Simulation summary

According to r2SCAN on HSE06 geometries, interstitial O in cubic Y2O3 (Ia-3) (charge -1, spin 1/2, about C1 symmetry, nucleus: Y with 7 O at 2.26 to 2.38 Å, 2.26 Å from the atom with the most spin, mean of 2 alike) (remark: this charge is never the stable one; the isotropic part lacks core polarization) has an isotropic hyperfine constant a of yttrium-89 of 6.16 MHz and an axial component b of the ⁸⁹Y hyperfine tensor (where A∥ = a + 2b) of -0.65 MHz.
At the DD-PBE0 on HSE06 geometries level, Y on Hf's site in monoclinic HfO2 (P21/c) (charge 0, spin 1/2, about C1 symmetry, nucleus: Y with 7 O at 2.16 to 2.37 Å, part of the defect, 2.37 Å from the atom with the most spin) (remark: a lower, rearranged state exists; the isotropic part lacks core polarization) shows an isotropic hyperfine constant a of yttrium-89 of 2.72 MHz and an axial component b of the ⁸⁹Y hyperfine tensor (where A∥ = a + 2b) of -0.14 MHz.
At the DD-PBE0 on HSE06 geometries level, Y on Ti's site in anatase TiO2 (I41/amd) (charge +1, spin 1, about D2d symmetry, nucleus: Y with 6 O at 2.14 to 2.33 Å, part of the defect, 2.33 Å from the atom with the most spin) (remark: a lower, rearranged state exists; the isotropic part lacks core polarization) shows an isotropic hyperfine constant a of yttrium-89 of 4.72 MHz and an axial component b of the ⁸⁹Y hyperfine tensor (where A∥ = a + 2b) of 0.31 MHz.
According to HSE06 hybrid DFT, interstitial Y in diamond cubic Si (Fd-3m) (charge +2, spin 1/2, about C3v symmetry, nucleus: Y with 10 Si at 2.55 to 2.87 Å, part of the defect and with the most spin) (remark: hardly checked against measurements for such a metal; the orbital term is left out, and may be large; the isotropic part lacks core polarization) has an isotropic hyperfine constant a of yttrium-89 of 0.18 MHz and an axial component b of the ⁸⁹Y hyperfine tensor (where A∥ = a + 2b) of -1.90 MHz.